Simulation summary

Formula & Symmetry & Method & Computed smallest direct gap [eV] \\
\hline
Bi1 Mg1 P1 Si1 & I2$_{1}$2$_{1}$2$_{1}$ & DFT (PBEsol) & 0.165 \\